Calculated properties

| Compound | Case | Theory | Remark | Core-level Al 2p3/2 binding-energy shift (relative to the substrate's own line) [eV] | Initial-state part of the Al 2p3/2 shift (relative to the substrate's own line) [eV] | Final-state (screening) part of the Al 2p3/2 shift (relative to the substrate's own line) [eV] |
|---|---|---|---|---|---|---|
| hydroxylated α-Al2O3(0001), with 15.3 bridging OH per nm² | Al atom (in C2H6AlO3; bonded to 2 C and O, and to 2 O of the surface) of the adsorbed product of the step O-AlMe2* + O3 → O-AlMe(CH2-OOOH)* (earlier: AlMe3 monomer binds at O-H and loses Me as CH4), coverage 0.73 per nm² | r2SCAN ΔSCF on r2SCAN+rVV10 geometries | its lab check passed, but had no case like this; the product may have lower forms | -0.24 | -0.35 | 0.11 |